{"formula": "Cd2SeTe", "sg": "#160", "case": "biaxial ε∥ = -1%, (0001) plane", "xc": "PET-MAD-S 1.6+D3(BJ) (machine-learned potential)", "volume [Å^3/atom]": 31.0}